| compound | case | method | remark | result |
|---|---|---|---|---|
| reaction Ru(dmpd)2* → Ru(CH3C(CH2)CHC(CH2)CH2)(dmpd)* + H* on Ru(10-15) | dmpd: 2,4-dimethylpentadienyl | RPBE//rev-vdW-DF2 | this method puts whole depositions too far uphill | reaction energy (each species adsorbed separately) -1.59 eV |
| H-transfer step from adsorbed CHCHCHCHCC to the Mo(110) surface, CHCHCHCHCC* → CHCCHCHCC* + H* | - | RPBE//rev-vdW-DF2 | not checked against measurements | reaction energy (each species adsorbed separately) -1.00 eV |
| H-transfer step from adsorbed CH2CHCH(CH2)O to the Ir(111) surface, CH2CHCH(CH2)O* → CH2CH(O)CHCH* + H* | - | rev-vdW-DF2 | not checked against measurements | reaction energy (each species adsorbed separately) 0.08 eV |
| methylated amorphous SiO2 with 2.8 × 10¹⁴ Si-CH3/cm² and 1.4 × 10¹⁴ OH/cm² (SiOCH model) | reaction OH* + PhCOOH → C7H5O2* + H2O (PhCOOH = benzoic acid), slab cell with a surface area of 1.45 nm² | optB88-vdW//r2SCAN+rVV10 | not checked against measurements; one patch of a glass that a learned potential made; the slab may have a lower form | reaction energy (from the separated reactants to the adsorbed products) -0.73 eV; reaction energy (from the separated reactants to the separated products) -0.19 eV; desorption energy of the gaseous product 0.54 eV |
| the reaction Rh(C2H4)2* → Rh(C2H4)* + C2H4* on Rh(111) | - | optB88-vdW//rev-vdW-DF2 | this method puts whole depositions too far uphill | reaction energy (each species adsorbed separately) -0.11 eV |